Calculated properties

According to CCSD(T)//ωB97X-D3(BJ), the gas-phase dissociative ionization e⁻ + TiCl3(NHMe) → TiCl3⁺ + NHMe + 2 e⁻ (remark: not checked against measurements; some of this molecule's thresholds have a large triples correction) has a thermochemical reaction threshold ΔE(0 K) of 12.35 eV. According to RPBE, interfacial Cl in the Cu(111)/Si3N4(0001) coincidence interface (beta polymorph of Si3N4) (one impurity atom per 0.50 nm², near-coincidence match of 9:1 surface cells, in-plane rotation 0°, misfit accommodated by straining Si3N4 -0.3% and -0.3%) (remark: the same calculation in r2SCAN missed its lab check; an idealized interface, with no sites tried inside the Si3N4; the conductor would break within itself first; the fracture surfaces are metastable) has a Rice-Wang change in work of separation per solute atom, solute on the Cu fracture surface (negative if embrittling) of -2.19 eV. According to r2SCAN meta-GGA, N on O's site next to Sn on Zn's site in wurtzite ZnO [P63mc] (charge +1, atom: O with 1 Sn at 2.00 Å and 3 Zn at 2.03 to 2.08 Å, 2.0 Å from the defect) has a net Bader charge on O in the ground state of -1.27 e and a Bader charge difference Δq of O (defective minus pristine crystal) of 0.00 e. According to HSE06 on r2SCAN geometries, an In atom (neighbours O at 2.09, 2.10, 2.14, 2.15 and 2.20 Å; nearest metal In at 3.23 Å; 2.67 Å from the defect) at interstitial H (charge 0; as H on metal; nearest metals Zn at 1.9 Å, In at 2.7 Å, Ga at 2.9 Å, Ga at 3.2 Å and In at 3.2 Å) in a-InGaZnO4 (remark: a learned potential made the glass; the structure isn't a minimum in HSE06; this method's Ga and In couplings were 30 to 70% too small in two measured radicals; the isotropic part lacks core polarization; this form is never the stable one in HSE06) has a ¹¹⁵In isotropic hyperfine coupling constant of -68.4 MHz, a ¹¹⁵In A-tensor principal value (smallest by absolute value) of -63.9 MHz, an intermediate-magnitude principal value of the ¹¹⁵In hyperfine tensor of -70.3 MHz and a principal ¹¹⁵In hyperfine coupling constant of greatest magnitude of -70.9 MHz. At the r2SCAN-D4//ωB97X-D3(BJ) level, the gas-phase dissociative electron attachment e⁻ + MoCl4(NCMe) → MoCl3(NCMe) + Cl⁻ (NCMe: acetonitrile) (remark: not checked against measurements) shows a thermochemical reaction threshold ΔE(0 K) of 0.03 eV. At the r2SCAN meta-GGA level, F_{i} migration in tetragonal CuAl2 [I4/mcm] (highest-energy TS for 3D migration, F neighbors: 2 Al) shows a lower F vibrational frequency ħω normal to the jump path in a rigid host lattice of 22 meV and an upper local-mode energy ħω_⊥ of fluorine transverse to the path (frozen host) of 47 meV. At the PBE0-D3(BJ) level, the gas-phase reaction AlCpMe2 → AlCpMe + Me shows a reactant Al-C distance to the leaving group of 1.971 angstrom, a total bond order to the leaving ligand (Wiberg-Mayer analysis) of 0.79, a relaxed force constant of the dissociating bond of 212 N/m, a Bader charge of the leaving ligand in the reactant of -0.76 e and a vertical bond dissociation energy, electronic energy only of 368 kJ/mol. At the HSE06 hybrid DFT level, wurtzite GaN with 16.7% La on the cation sublattice (cell and ions relaxed to zero stress, one Ga40La8N48 SQS cell, single ferroelectric domain) (remark: not checked against measurements) shows an elastic constant C11 of 267 GPa, an elastic constant C12 of 123 GPa, an elastic constant C13 of 102 GPa, an elastic constant C33 of 288 GPa and an elastic constant C44 of 70 GPa. According to ωB97M-V/SMD//B3LYP-D4, TS1 for In–N cleavage by H3PO4 in the InN cluster model In(OH)2(H2O)-NH2 in aqueous solution (3 further explicit waters, etchant at 1 mol/L, a path on which the metal first binds the new group; at this point: In-O forms) has a WBI(In–N_leaving) of 0.40, an IAO partial charge of the central In of 1.60 e, a net atomic charge of the leaving N from IAO population analysis of -0.80 e and a Wiberg bond index of the forming In–O bond of 0.09. According to HISS + transition-state theory with r2SCAN prefactors, V_O in a-In-Zn-O (In:Zn = 1:2) (mean value over the sites) (remark: a learned potential made the glass; not checked against measurements; only 11 of 28 sites gave a value; in r2SCAN it would probably ionise first at most sites; a larger cell would probably lower r2SCAN's barrier at most sites) has a common logarithm of the vacancy jump frequency in s⁻¹ over the lowest barrier, charge state 0, at 100 °C of -14.2, a common logarithm of the vacancy jump frequency in s⁻¹ over the lowest barrier, charge state 0, at 250 °C of -6.1 and a common logarithm of the vacancy jump frequency in s⁻¹ over the lowest barrier, charge state 0, at 400 °C of -1.6. According to r2SCAN ΔSCF on HSE06 geometries, an O atom (bonded to 4 Hf at 2.15 to 2.32 Å; 5.4 Å into the monoclinic HfO2 from the interface) in a stack of monoclinic-phase (001) HfO2 on top of a-SiO2 (remark: atoms' shifts narrowly missed their lab check; one small model of the interface) has a ΔBE of O 1s (reference: mean line inside monoclinic HfO2) of 0.28 eV. At the DFT (PBEsol) level, the coincidence interface of tetragonal MoSi2(110) with Ru(0001) (CSL-type match of 7:19 surface cells, in-plane rotation 4.2°, Ru strain 1.6% and 1.3%) (remark: not checked against measurements; an idealized interface) shows a work of separation on the MoSi2 side of the interface, with the MoSi2 interfacial layer left behind of 4.09 J/m^2. According to ωB97M-V//ωB97X-D3(BJ), the gas-phase ion-pair formation e⁻ + Al2Me6 → AlMe3⁺ + AlMe3⁻ + e⁻ (remark: not checked against measurements) has a thermochemical reaction threshold ΔE(0 K) of 9.94 eV. According to r2SCAN+rVV10, tetragonal (P42/nmc) ZrO2 with Y on 6.25% of the cation sites and Nb on 6.25% of the cation sites (stress-free, one quasi-random Zr28Y2Nb2O64 cell) (remark: this method missed its lab check) has an energy above the polar orthorhombic phase (Pca2_1) of 10.3 meV per formula unit. According to LDA on r2SCAN+rVV10 geometries, a hexagonal wurtzite AlN(0001) slab between the N-terminated (111) surfaces of two NbN electrodes shorted together (single-domain slab with 8 cation planes, NbN in the NaCl structure strained to fit it, atomically abrupt interfaces) (remark: the same calculation in r2SCAN+rVV10 missed its lab check; an electrode reconstructed; includes any change in the interface's bonding) has an electron barrier change ΔΦ_n upon polarization switching (away from the electrode minus toward it) of 0.83 eV. At the PBEsol on r2SCAN geometries level, Na in an interstitial site at the intrinsic (111) stacking fault in cubic BN [F-43m] (charge state +1) (remark: not checked against measurements) shows a minimum segregation energy over sites in the planar fault, for the side of the polar fault on which the defect has the lower energy, negative if bound to the fault of -1.959 eV. According to RPBE//rev-vdW-DF2, CpH adsorbed on Si-terminated hexagonal MoSi2(10-11) (remark: the same calculation in rev-vdW-DF2 missed its lab check) has a chemisorption or physisorption energy (negative if bound) of -0.42 eV and an energy of formation from CH4(g) and H2(g) of 6.08 eV. According to RPBE at r2SCAN's lattice, B on Si's site next to interstitial H in β-Si3N4 [P63/m] (charge 0, C1 symmetry, local vibrational mode: the 2nd highest of 4, a bend or wag of H across its bond to N) has a harmonic vibrational frequency of 1249 cm-1. At the r2SCAN on HSE06 geometries level, an oxygen vacancy (VO) in ferroelectric orthorhombic HfO2 (charge -1, spin 1/2, on the O site with 4 Hf at a mean 2.18 Å, about C1 symmetry, nucleus: Hf with 7 O at 2.03 to 2.26 Å, 5.86 Å from the atom with the most spin) (remark: hardly checked against measurements for such a metal; the electron may be partly the host's own; the orbital term is left out, and may be large; the isotropic part lacks core polarization) shows an isotropic hyperfine coupling constant of ¹⁷⁷Hf of 10.6 MHz and a dipolar ¹⁷⁷Hf hyperfine coupling constant T (A∥ = a_iso + 2T) of 0.37 MHz. At the LC-ωPBE-D3(BJ)/SMD//B3LYP-D4 level, the aqueous cleavage of the Si-N bond of Si(NH2)3-NH2 (a cluster model of silicon nitride) by NH2O⁻ (3 further explicit waters, etchant at 1 mol/L, associative path) (remark: this method missed its lab check) shows a free energy of the product complex with respect to the isolated reactants at 25 °C of -11.1 kJ/mol. According to r2SCAN ΔSCF, an O atom (neighbours Zn at 1.99 Å (which has 4 O), In at 2.05 Å (4 O), In at 2.12 Å (5 O), Zn at 2.12 Å (4 O); 3.0 Å from the defect) at an O vacancy (charge 0; the missing O was bonded to 1 In, 1 Ga and 1 Zn; nearest metals Ga at 1.6 Å, Zn at 1.6 Å, In at 2.0 Å, In at 3.5 Å and Ga at 3.6 Å) in amorphous In-Ga-Zn oxide (In:Ga:Zn = 2:1:2) (remark: not checked against measurements; a learned potential made the glass) has an O 1s chemical shift in binding energy, referenced to the average of all O sites in the defect-free film of -0.28 eV. According to DFT (PBEsol), diffusion of the As interstitial or interstitialcy along the Σ5 (001) twist grain boundary in diamond-cubic Si (charge 0) (remark: not checked against measurements) has a diffusion barrier along [310] of 1.74 eV, a diffusion barrier along [-130] of 1.74 eV, a lowest-direction migration energy relative to bulk of 1.50 eV and a migration barrier in the easiest direction minus the bulk's, plus the segregation energy of -0.25 eV. According to transition-state theory with Eckart tunneling on ωB97M-V//ωB97X-D3(BJ), the gas-phase protolysis WH2Cp2 + CH3OH → WH(CH3O)Cp2 + H2 (remark: this method missed its lab check on rates) has a log10 of the bimolecular rate constant in cm³/(molecule·s) at 100 °C (high-pressure limit) of -45.6, a log10 of the bimolecular rate constant in cm³/(molecule·s) at 200 °C (high-pressure limit) of -39.1, a log10 of the bimolecular rate constant in cm³/(molecule·s) at 300 °C (high-pressure limit) of -34.7 and a log10 of the bimolecular rate constant in cm³/(molecule·s) at 400 °C (high-pressure limit) of -31.6. At the rev-vdW-DF2 level, N_S in free-standing monolayer 2H-WS2 under 2% biaxial tensile strain (remark: a lower bound, as the guest's own compounds aren't counted; not checked against measurements) shows a neutral defect formation energy (W-rich, N from N2 gas) of 0.49 eV and a neutral defect formation energy (S-rich, N from N2 gas) of 1.72 eV. According to r2SCAN+rVV10, a short-circuited SrRuO3/PbTiO3/SrRuO3 (001) capacitor with a tetragonal P4mm film and RuO2-terminated electrodes (9 cation layers, PbO-terminated, cubic perovskite SrRuO3 strained to match the film, abrupt interfaces, single domain) (remark: not checked against measurements) has an avg. out-of-plane polar cation–anion offset (bulk) of 0.41 angstrom. According to transition-state theory on rev-vdW-DF2//r2SCAN+rVV10, tetrakis(dimethylamido)hafnium adsorbed on a full inhibitor layer of butyltrihydroxysilane (bound by Si(nBu)(OH)3 + H* → SiC4H11O2* + H2O; 2.8 per nm²) on amorphous SiO2 surface bearing 4.1 OH groups per nm² (slab cell with a surface area of 1.45 nm²) (remark: not checked against measurements; one patch of a glass that a learned potential made; the slab has a lower form; with estimated vibrations) has an Arrhenius E_des for intact molecular desorption at 250 °C of 1.09 eV, a decadic logarithm of the molecular desorption rate constant in s⁻¹ at 150 °C of 9.3 and a decadic logarithm of the molecular desorption rate constant in s⁻¹ at 250 °C of 11.8. According to r2SCAN-D4//ωB97X-D3(BJ), the gas-phase dissociation SiH(OMe)2 → SiH(OMe) + OCH3 (remark: not checked against measurements) has a ΔE_diss(0 K) of 3.41 eV. According to ωB97X-D3(BJ), gaseous YCl2I⁻ (doublet, anion of: dichloroiodoyttrium) has a centre-to-ligand Y–Cl distance of 2.501 angstrom, an Y–I interatomic distance of 2.860 angstrom, an angle between two Y–Cl bonds of 116 degrees and a ∠Cl–Y–I of 117 degrees. According to PBE0-D4//rev-vdW-DF2, solid Mo(C12H21N2)2(NtBu)O (C12H21N2 has SMILES Cc1c(C(C)(C)C)n[n-]c1C(C)(C)C) (molecular crystal, space group P-1, 4 formula units per primitive cell) (remark: the same calculation in rev-vdW-DF2 missed its lab check on differences between like compounds) has a static sublimation energy without vibrational contributions of 136.1 kJ/mol, a sublimation enthalpy at 298 K, estimated as the static lattice energy magnitude minus 2RT of 131.1 kJ/mol and a D4 dispersion contribution to the static sublimation energy of 160.2 kJ/mol. According to r2SCAN with HSE06 band edges, tungsten at an interstitial site (W_{i}) in tetragonal perovskite PbTiO3 (growth conditions chosen to minimise the dopant's formation energy, W chemical potential -1.73 eV referenced to the element) (remark: a lower state may be missing; not checked against measurements) has a formation energy in the +1 charge state with the Fermi level at the valence band maximum of 4.00 eV. At the LAK with a full core hole on r2SCAN geometries level, an O atom (neighbours Ga at 1.93 Å (which has 5 O), In at 2.09 Å (5 O), In at 2.13 Å (4 O), In at 2.50 Å (7 O)) in a-InGaZnO (In:Ga:Zn = 10:1:1) (quenched structure 3, no defects, broadening of 1 eV, energy axis shifted so the ZnO peak matches experiment) (remark: not checked against measurements; a learned potential made the glass) shows an O K-edge absorption intensity at the top of peak 1 of 2 (as a cross section) of 1.26 Mb and an O K-edge XANES peak height (absolute cross section, 2nd of 2 peaks) of 0.56 Mb. According to B3LYP-D4/C-PCM, water-induced Al–Sb bond scission in aqueous Al(OH)2(H2O)-SbH2 (a molecular model of AlSb) (3 extra explicit H2O, pure water, hydrolysis reaction) (remark: this method missed its lab check; the metal has fewer neighbors than in many solids, so may react far more easily than its film; the metal may hold too few waters; ωB97M-V's barriers on metals are below measured ones) has a rise in G at 25 °C evaluated between the same two points as the ωB97M-V barrier of 38.0 kJ/mol.